Co(0001) (clean surface), surface Co atom (bonded to 9 Co, and to C of the adsorbate; level with the adsorbate-free surface's top heavy atom) beside intact adsorbed benzotriazole, adsorbed at an areal density of 1.19/nm² / r2SCAN on r2SCAN+rVV10 geometries / ground-state QTAIM charge of Co: 0.04 e / final-state partial charge on Co from Bader analysis, including the charge of the core hole: -0.06 e / ground-state local spin moment of Co: 1.83 Bohr magnetons / μ_spin(Co) with the core hole: 0.48 Bohr magnetons
Ir(111) surface with a 1/4 ML (2×2) oxygen overlayer in fcc hollow sites, Co atom (bonded to 3 C and N, and to 2 Ir of the surface) of intact adsorbed Co(CO)3(NO), adsorbed at an areal density of 0.98/nm² / r2SCAN on r2SCAN+rVV10 geometries (remark: partly dissociated, with a bond stretched by over 18%; at best metastable, as a reacted form is lower) / ground-state QTAIM charge of Co: 0.68 e / final-state partial charge on Co from Bader analysis, including the charge of the core hole: 0.48 e / adsorbate Bader electron gain in the core-hole state (overstates charge transfer): 1.02
α-cristobalite SiO2(101) surface with 4.9 single silanol groups per nm², Co atom (in C8H17CoN2; bonded to 2 N, and to 2 O of the surface) of the adsorbed product of the step O-H* + Co(iPr-amd)2 → O-Co(iPr-amd)* + HiPr-amd (iPr-amd = N,N'-diisopropylacetamidinato), adsorbed at an areal density of 0.61/nm² / r2SCAN on r2SCAN+rVV10 geometries (remark: the product may have lower forms) / ground-state QTAIM charge of Co: 1.23 e / ground-state local spin moment of Co: 2.63 Bohr magnetons
interstitial Co in amorphous TeO2, 0 charge state, average over supercells / r2SCAN meta-GGA (remark: a learned potential made the glass) / Bader charge of Co at the transition state of migration: 1.32 e / total magnetic moment at the transition state of migration: 3 Bohr magnetons / d_NN(Co) at the migration transition state: 1.88 Å / strain energy of the glass at the transition state of migration: 5.51 eV